With DFT-LDA, we obtain for a (10-10)-oriented Cd5ZnSe6 surface [P31m] (19.1 Å thick) an electron affinity χ of 4.93 eV.
With GGA-PBEsol, we obtain for the (010) surface of SrBiO2Br [P21/m] (10.6 Å film) an electron affinity χ of 2.11 eV.
With HISS, we obtain for a (11-20)-oriented GaAl4N2As3 surface [R3m] (3.7 Å thick) (remark: doubtful: the cells may differ in a second way, such as a distortion that only some of them made, so their differences needn't come from the stated change) an electron affinity χ of 3.34 eV.
Calculations on a (110)-oriented Mg2STe surface [I-42d] (8.6 Å thick) with HSE yield an electron affinity χ of 2.95 eV.
Calculations on the (11-20) surface of MgHg3ZnTe5 [R3m] (9.1 Å film) with r2SCAN+D3(BJ) yield an electron affinity χ of 3.98 eV.
With r2SCAN+D3(BJ)-ATM, we obtain for a (100)-oriented RaBe2P2 surface [I4/mmm] (7.5 Å thick) an electron affinity χ of 3.57 eV.
Calculations on a (010)-oriented Bi4S3Se3 surface [Pmc21] (11.5 Å thick) with GGA-PBEsol yield an electron affinity χ of 4.15 eV.
Calculations on a (11-20)-oriented Y2NiAs2 surface [P63/mmc] (4.0 Å thick) with GGA-PBEsol yield an electron affinity χ of 3.69 eV.
With rVV10, we obtain for a free-standing 2D crystal of InGaSe2 [Pmma] (2 monolayers) an electron affinity χ of 4.83 eV.
Calculations on a (001)-oriented Cs2HgF4 surface [I4/mmm] (21.4 Å thick) with HSE yield an electron affinity χ of 2.27 eV.
Calculations on a free-standing 2D crystal of W2SeTe3 [Cm] (2 monolayers) with HSE (remark: doubtful) yield an electron affinity χ of 3.36 eV.
With GGA-PBEsol, we obtain for the (11-20) surface of CaPdSeO6 [P312] (7.5 Å film) an electron affinity χ of 6.03 eV.
With HSE, we obtain for a free-standing 2D crystal of RhSbS3 an electron affinity χ of 4.47 eV.
With r²SCAN, we obtain for the (010) surface of Be2ZnTe3 [Cc] (18.3 Å film) an electron affinity χ of 3.23 eV.
Calculations on substitutional P on the N site (site 1 of 3) in a sheet of CuB2C8N8 (substitution level 1/8) with r²SCAN (remark: doubtful) yield an electron affinity χ of 5.41 eV.
Calculations on a neutral Te vacancy (site 2 of 2) in a sheet of SiTe2 (24-site supercell) with r²SCAN yield an electron affinity χ of 3.67 eV.